Task: estimate the r²SCAN result for one C atom captured by the Si monovacancy in titanium monosilicide (space group Pnma) (C adjacent to 7 Ti and 2 Si).
Answer: q_Bader(C) -1.75 e and C Bader volume 14.2 Å³